Calculated properties

DFT-HSE06 predicts that Ru on Y's site in rhombohedral YOF (space group R-3m) has an emission FWHM at 300 K for hole capture in charge state -1 of 0.71 eV.

r²SCAN with semicore states gives an O atom (bonded to 4 In at 2.12 to 2.40 Å) in In₂O₃ in the amorphous phase (undefected host, quenched structure no. 1) (remark: such values missed their lab check; a learned potential made the glass; the sign means little, as η is near 1) a ¹⁷O C_Q of 1.94 MHz.